Simulation summary

| formula | symmetry | case | experiment | theory | remark | result |
|---|---|---|---|---|---|---|
| Al2SnIBr5 | P1, no. 1 | - | - | HSE06+D3 | - | average distance between each Br atom and its closest neighbour 2.359 Å |
| CdGeN2 | - | (010) film, film thickness ~14 Å, plane indexed on the ordered lattice, Mg replacing the outermost Cd atoms | - | DFT-PBEsol | - | mean nearest-neighbour distance 1.920 Å; vertical distance between the top and bottom atoms 12.44 Å; nearest-neighbor distance between a substituted site and the rest of the film 2.015 Å |
| Ta15Ru | Pm-3m | neutral Ta vacancy (site 3 of 4), 32-atom cell, Ru-rich | - | DFT-r2SCAN | - | E_f 3.33 eV |
| Ir3Rh | P4/mmm | neutral Ir vacancy (next to 12 Ir), 32-atom cell | - | DFT-r2SCAN | - | average outward displacement of the defect's nearest neighbors -0.036 Å; maximum change in position of a host atom 0.050 Å |
| CuBiO3 | - | (001) film, film thickness ~13 Å, plane indexed on the ordered lattice, P replacing the outermost Bi atoms | - | DFT-PBEsol | - | valence band maximum below the vacuum level 6.66 eV |
| Sr3Cu2Zn2Sb4 | P-3m1, no. 164 | mercury substituting for zinc (Hg_Zn), 1-in-6 replacement | - | DFT-r2SCAN | - | cell parameter a 4.536 Å; c 16.58 Å; avg. dopant–NN distance (4 neighbors) 2.868 Å; volume change per atom 0.965 % |
| SnPtO4 | C2/m | sheet, 1 layer | - | r2SCAN+D3(BJ) | - | conduction band minimum below the vacuum level 5.17 eV |
| ZrCu2Sn (10-10) | P6_3/mmc, no. 194 | 7.4 Å thin film | - | DFT-PBEsol | - | computed energy gap 0.00 eV |
| Co4Pt3Ni | Immm, no. 71 | - | - | DFT-r2SCAN | - | enthalpy of formation -0.12 eV per atom |
| MgZrO3 | R3c | - | - | SevenNet-0+D3(BJ) (machine-learned potential) | - | volume per atom 11.7 Å³/atom |
| Hf2MoPd | Fm-3m | neutral Pd-on-Mo antisite, 32-atom cell, from the pure elements | - | AM05 | doubtful: it includes the strain energy of another functional's geometry | E_f -0.90 eV |
| La3IrAu | Cmcm | neutral Ir-on-La antisite (4-fold site), 30-atom cell | - | optB88-vdW | - | electronic density of states near the Fermi level (within about 0.4 eV) 0.896 states/eV per atom |
| TiSn3S2Se6 | Cm | sheet, 1 layer | - | MS-B86bl | - | conduction band minimum below the vacuum level 5.61 eV |
| ZrAl2Si (100) | I4/mmm, no. 139 | 9.6 Å thin film | - | PET-OMat-S (machine-learned potential) | - | surface formation energy 1.51 J/m² |
| MgYIr4 | F-43m, no. 216 | neutral yttrium antisite on the iridium site (Y_Ir), periodic cell with 24 atoms | - | OFR2 | - | electronic density of states near the Fermi level (within about 0.4 eV) 0.719 states/eV per atom |
| Nb4Co4SiGe3 | P-43m, no. 215 | - | - | DFT-HSE06 | - | volume per atom 14.8 Å³/atom |
| ordered MoS0.5Te1.5 | - | selenium substituting for tellurium (Se_Te) (site 2 of 3) in a sheet, 1-in-18 replacement | - | DFT-HSE06 | doubtful | conduction band minimum below the vacuum level 4.08 eV |
| Pd3Tl2S2 | R-3m, no. 166 | neutral nitrogen interstitial defect (N_i), pure-element reservoirs, 28-atom supercell | - | LAK | doubtful: it includes the strain energy of another functional's geometry | E_f 2.61 eV |
| TiMoSi4 (001) | C2/m, no. 12 | 21.2 Å thin film | - | r2SCAN+SOC | - | electronic density of states near the Fermi level (within about 0.2 eV) 0.469 states/eV per atom |
| BaSrAl4O8 | P1, no. 1 | - | - | rigid-ion Morse (force field) | - | Hill-averaged shear modulus G_H 35.63 GPa; polycrystalline Young's modulus (Hill) 90.68 GPa; highest Γ-point phonon frequency of the simulation cell 877.8 cm^-1; isotropic Poisson ratio (VRH) 0.272; polycrystalline longitudinal elastic wave velocity v_l 5.381 km s⁻¹; transverse elastic wave velocity in the polycrystal 3.009 km s⁻¹ |
| Fe2Ni7 | P-31m, no. 162 | manganese substituting for nickel (Mn_Ni) (next to 6 Fe and 6 Ni), 1-in-21 replacement | - | DFT-HSE06 | doubtful: the cells may be in different spin or electronic states, so their differences needn't come from the stated change | energy of substitution 0.46 eV |
| Ti4InN3 | P63/mmc | O substituting for N (site 1 of 2), 16.7% O | - | vdW-DF3-opt1 | - | computed E_gap (HOMO-LUMO) 0.000 eV |
| BaAg2AlSe4 | I222, no. 23 | neutral vacancy on the aluminum sublattice (V_Al), pure-element reservoirs, 32-atom supercell | - | r2SCAN+D3(BJ)-ATM | - | E_f 4.57 eV |
| Mn2Ni4Zn3 | C2/m | (001) surface, 22.1 Å film | - | DFT-PBEsol | - | surface formation energy 1.81 J/m² |
| ScV2B6 | P6/mmm | - | - | DFT-r2SCAN | - | electronic density of states near the Fermi level (within about 0.2 eV) 0.297 states/eV per atom |
| pyrochlore Sc2Si2O7 | Fd-3m, no. 227 | - | Sc2Si2O7 (thortveitite, C2/m): refractive index = 1.756 (single crystal, at 589 nm, least principal value) | r2SCAN0 | - | energy at which optical absorption first reaches 10 per micrometre 7.503 eV; reflectance R at λ = 589 nm 9.226 %; refractive index at a wavelength of 589 nm 1.873; imaginary refractive index (589 nm) 0.000; refractive index at a wavelength of 193 nm 2.158; imaginary refractive index (193 nm) 0.000 |
| Sc2ZnGa | P4/mmm, no. 123 | lead substituting for gallium (Pb_Ga), 1-in-8 replacement | - | DFT-r2SCAN | - | electronic density of states near the Fermi level (within about 0.4 eV) 0.571 states/eV per atom |
| Rh2Ni3 (001) | Immm, no. 71 | 19.2 Å thin film | - | HSE12s | doubtful: the cells may be in different spin or electronic states, so their differences needn't come from the stated change | net spin moment 1.10 μB/atom |
| cinnabar HgTe | - | platinum substituting for mercury (Pt_Hg), 1-in-12 replacement | undoped HgTe (phase not stated): band gap = 0.0 eV (zero-gap material) | HISS | - | computed max. energy gap near E_F 0.954 eV; computed E_gap (HOMO-LUMO) 0.954 eV |
| Sr3CaPt2Cu2Al8 | Cm, no. 8 | - | - | DFT-r2SCAN | - | computed energy gap 0.00 eV |
| In5GaAs3Sb3 | P3m1, no. 156 | neutral indium interstitial (In_i), pure-element reservoirs, 36-atom supercell | - | PBEsol+D3(BJ) | doubtful: it includes the strain energy of another functional's geometry | E_f 1.23 eV |
| A-type La2O3 (10-11) | - | 11.8 Å thin film | La2O3 (C-form, Ia-3): optical gap = 5.6 eV (film, onset of strong absorption, UV absorption edge) | mTASK | doubtful | computed direct gap E_g,dir 1.745 eV |